## C in Fd-3m, Co on C's site, charge -1, spin 1, about C3v symmetry, nucleus: C with 4 C at 1.52 to 1.55 Å, 3.91 Å from the atom with the most spin, mean of 6 alike
HSE06 results
smallest-magnitude principal value of the ¹³C hyperfine tensor: 10.2 MHz
intermediate-magnitude principal value of the ¹³C hyperfine tensor: 10.3 MHz
principal ¹³C hyperfine coupling constant of largest magnitude: 13.9 MHz
part of the ¹³C hyperfine constant a_iso due to core-electron spin polarization: -0.90 MHz